{"formula": "B on the Si site at the Si-terminated CoSi₂(111)/Si-terminated 3C-SiC(111) coincidence interface", "case": "one solute atom per 1.10 nm², matched at 9:13 surface cells, rotated by 13.9°, SiC strained by 1.5% and 1.5%", "xc": "DFT-r2SCAN", "remark": "not checked against measurements; an idealized interface, with no sites tried inside the SiC", "E_seg,FS (substitutional site in bulk CoSi₂, solute on the CoSi₂ fracture surface, negative if favourable) [eV]": -0.78}
{"formula": "C replacing Si at the coincidence-lattice interface between Ti(0001) and Si-terminated CoSi₂(111)", "case": "one solute atom per 0.86 nm², matched at 7:12 surface cells, rotated by 10.9°, Ti strained by -2.2% and -2.2%", "xc": "DFT-r2SCAN", "remark": "not checked against measurements; an idealized interface, with no sites tried inside the Ti; the partner has distorted; the fracture surfaces are metastable; the host has moments that may be an artifact; the interface was relaxed in a higher electronic state; a lower, rearranged form isn't counted; the conductor would break within itself first", "free-surface segregation energy from a substitutional site in bulk CoSi2 (negative if bound) (solute on the Ti fracture surface) [eV]": -2.37}
{"formula": "Si substituting for Co at the coincidence interface of Si-terminated CoSi2(111) with N-terminated wurtzite AlN(000-1)", "case": "one antisite atom per 1.10 nm², matched at 9:13 surface cells, rotated by 13.9°, AlN strained by 0.7% and 0.7%", "xc": "DFT-r2SCAN", "remark": "not checked against measurements; an idealized interface, with no sites tried inside the AlN; the conductor would break within itself first", "free-surface segregation energy of an antisite atom from a substitutional site in bulk CoSi₂ to the CoSi₂ fracture surface (negative if bound) [eV]": -1.48}
{"formula": "Cu substituting for Co at the coincidence interface of Si-terminated CoSi2(111) with N-terminated WC-type TaN(0001)", "case": "one solute atom per 0.86 nm², matched at 7:12 surface cells, rotated by 10.9°, TaN strained by -2.2% and -2.2%", "xc": "DFT-r2SCAN", "remark": "not checked against measurements; an idealized interface, with no sites tried inside the TaN; a lower structure may exist; the clean interface may be only metastable; the conductor would break within itself first; the fracture surfaces are metastable", "bulk-to-surface segregation energy (substitutional in CoSi₂ to the TaN fracture face, negative when the surface is preferred) [eV]": 0.88}
{"formula": "P replacing Si at the coincidence-lattice interface between Ru(0001) and Si-terminated CoSi₂(111)", "case": "one solute atom per 0.86 nm², matched at 7:13 surface cells, rotated by 5.2°, Ru strained by 2% and 2%", "xc": "DFT-r2SCAN", "remark": "not checked against measurements; an idealized interface, with no sites tried inside the Ru; the conductor would break within itself first", "free-surface segregation energy from a substitutional site in bulk CoSi2 (negative if bound) (solute on the Ru fracture surface) [eV]": -0.91}